formula, space group, theory, formation energy [eV/atom]
SmRh₂Ge₂, "I4/mmm, tetragonal", r²SCAN, -0.97